compound  case  method  remark  binding energy of Se relative to a free Se atom (positive if bound), charge state +1 before and after binding [eV]  binding energy of Se relative to a free Se atom (positive if bound), charge state 0 before and after binding [eV]
near-interfacial V_O defect with one Se atom added, a-SiO$_{2}$ on a-InGaZnO$_{4}$  depth in a-InGaZnO$_{4}$ = 1.3 Å, relative to interface 1  r²SCAN  one site in one model; includes a wider rearrangement of the stack; not checked against measurements  2.72  3.38